Compound; Space group; Case; expt.; Theory; Remark; Result
tetragonal MgGeTeO6; No. 102; -; -; DFT (r2SCAN); -; volume 10 Å³ per atom
SnBi4Sb4Se; I4; -; -; r²SCAN+rVV10; -; "density 8.02 g/cm^3; formation energy with respect to competing phases 39 meV/atom; cohesive energy of the solid 2.82 eV/atom; total DOS at the Fermi energy 0.05 per eV per atom"
Ga2Al4Sb3As3; C2; -; -; r²SCAN+rVV10; -; "density 4.53 g/cm^3; formation energy with respect to competing phases 36 meV/atom; cohesive energy of the solid 3.59 eV/atom"
monoclinic Zn2MnF6; No. 12; -; -; r²SCANh; -; volume 12 Å³ per atom
orthorhombic In2AsP; No. 31; -; -; DFT (r2SCAN); -; "r2SCAN phonon thermal conductivity in the a direction at 300 K from Boltzmann transport theory 35.45 W m-1 K-1; BTE-calculated b-direction phonon thermal conductivity κ_ph at 300 K in r2SCAN 36.26 W m-1 K-1; lattice thermal conductivity along [001] at 300 K obtained by solving the BTE with r2SCAN force constants 34.19 W m-1 K-1; mean free path above which phonons carry half of the heat at 300 K (Boltzmann transport, r²SCAN) 878.1 nm; directionally averaged lattice thermal conductivity κ_l at 300 K for a monoisotopic composition (Peierls–Boltzmann equation, r2SCAN) 35.40 W m-1 K-1; four-phonon contribution to the total scattering rate of heat-carrying phonons at 300 K (r2SCAN) 27 %"
orthorhombic W2SiS6; No. 39; temperature: 300; -; r²SCAN+rVV10; -; "LTC in the direction of easiest heat flow at 300 K from the phonon Boltzmann equation at the r2SCAN level 26.24 W m-1 K-1; directionally averaged lattice thermal conductivity κ_l at 300 K for a monoisotopic composition (Peierls–Boltzmann equation, r2SCAN) 15.93 W m-1 K-1; four-phonon (4ph) share of scattering among the phonons responsible for heat transport at 300 K from the Peierls–Boltzmann equation in r2SCAN 15.3 %; mean free path above which phonons carry half of the heat at 300 K (Boltzmann transport, r²SCAN) 52.5 nm"
triclinic Al2Si2O7; No. 2; temperature: 300; -; DFT (r2SCAN); -; "LTC in the direction of easiest heat flow at 300 K from the phonon Boltzmann equation at the r2SCAN level 27.23 W m-1 K-1; directionally averaged lattice thermal conductivity κ_l at 300 K for a monoisotopic composition (Peierls–Boltzmann equation, r2SCAN) 24.98 W m-1 K-1; four-phonon (4ph) share of scattering among the phonons responsible for heat transport at 300 K from the Peierls–Boltzmann equation in r2SCAN 8.7 %; mean free path above which phonons carry half of the heat at 300 K (Boltzmann transport, r²SCAN) 115.3 nm; r2SCAN phonon thermal conductivity in the a direction at 300 K from Boltzmann transport theory 25.93 W m-1 K-1; BTE-calculated b-direction phonon thermal conductivity κ_ph at 300 K in r2SCAN 22.83 W m-1 K-1"
triclinic LaCo4Sn3Sb9; No. 1; -; -; hybrid DFT (HSE06); -; calculated minimum vertical gap between the valence and conduction bands 0.43 eV
MnTaO4; Cmmm; (100) surface; -; DFT (r2SCAN); -; surface energy γ 0.4 J m⁻²
monoclinic AlH2SICl2; No. 4; -; -; r²SCAN+rVV10; -; net magnetic moment μ 0.0 μ_B/atom
monoclinic distrontium silicate; -; -; -; r²SCAN, at 300 K with vibrations; -; phonon-corrected volume V at 300 K from the r2SCAN meta-GGA 14.18 Å³ per atom
cubic HfIr3B; No. 221; -; -; DFT (r2SCAN); -; formation energy from the elements -0.6 eV/atom
rhombohedral Mg4Ni6Ge2AsO16; No. 160; double counting: following, bands: r2scan, kelvin: 600, wavelength: 5000; -; r²SCAN+DMFT at 600 K with no U on the anions, paramagnetic, from the conductivity under 0.5 eV; -; plasma energy ħω_p from σ_1(ω) below 0.5 eV in dynamical mean-field theory 1.93 eV
hexagonal SrMg3Cd2; No. 191; -; -; DFT (r2SCAN); -; bulk elastic modulus 37 GPa
trigonal Sc4Nb5C4N5; No. 164; -; -; linear response in PBEsol; -; electron-phonon coupling constant λ 0.75
RbBa2SiO4F; I4/mcm; -; -; hybrid DFT (HSE06); -; calculated band-gap energy 6.1 eV
orthorhombic CoAl6; No. 63; -; -; DFT (r2SCAN); -; "highest Γ-point phonon frequency without LO–TO splitting 460 cm⁻¹; minimum optical vibrational frequency 73 cm⁻¹; RMS phonon frequency 263 cm⁻¹"
LaAcO2Te; Cmcm; -; -; DD-r²SCANH with spin-orbit coupling; -; offset of the lowest direct gap above the band gap computed with DD-r²SCANH 0.10 eV
LiNbO3; P31c; -; LiNbO3 (R3c): optical gap 3.7 eV (single crystal); hybrid DFT (HSE06); -; calculated band-gap energy 4.6 eV
ZrCoGe; Pnma; -; -; DFT (r2SCAN); -; net magnetic moment μ 0.0 μ_B/atom
orthorhombic BeGe3O7; No. 63; -; -; DFT (r2SCAN); -; net magnetic moment μ 0.0 μ_B/atom
Hf2Co3Ni; R-3m; -; -; DFT (r2SCAN); -; "site magnetic moment (max.) 1.48 μB; μ_0M_s 0.46 T; unsigned degree of spin polarisation at E_F 33 %; energy of the lowest non-ferromagnetic order relative to the ferromagnetic state 27 meV per magnetic atom"
LaZn2Si2; I4/mmm; -; -; DFT (r2SCAN); -; formation energy from the elements -0.5 eV/atom
tetragonal Hg4BeTe5; No. 82; -; -; r²SCAN+rVV10; -; "density 7.58 g/cm^3; formation energy with respect to competing phases 10 meV/atom; cohesive energy of the solid 2.13 eV/atom"
Ba2Hg(BO3)2; Pbca; -; -; r²SCAN0; without LO-TO splitting; highest phonon wavenumber at q = 0 (without LO–TO splitting) 1438 cm⁻¹
NaSiB3; Pnma; -; -; DFT (r2SCAN); -; calculated minimum vertical gap between the valence and conduction bands 1.02 eV
orthorhombic MgHfTiZnAl4; No. 25; -; -; DFT (r2SCAN); -; bulk elastic modulus 102 GPa
orthorhombic WS4; No. 72; -; -; r²SCAN+rVV10; -; net magnetic moment μ 0.0 μ_B/atom
trigonal Mn4FeGe3; No. 162; (2-1-12) face; -; DFT (r2SCAN); -; work function φ 4.3 eV
monoclinic KAsS2; No. 15; -; -; r²SCAN+rVV10; -; "density 2.67 g/cm^3; formation energy with respect to competing phases 47 meV/atom; cohesive energy of the solid 3.27 eV/atom"
monoclinic Ba2Te7O16; No. 5; (1 1 1) face; -; DFT (r2SCAN); -; surface energy γ 0.3 J m⁻²
tetragonal CsBa2LaNi8P8; No. 129; -; -; r²SCAN, from the Fermi surface; -; average Drude plasma frequency 4.16 eV